Calculated properties

DFT (r2SCAN) gives Ce2Ru2Sn (Cmmm) a colour CIELAB (L*) of 80, a colour CIELAB (a*) of 3, a colour CIELAB (b*) of 2 and a colour CIELAB (C*) of 3.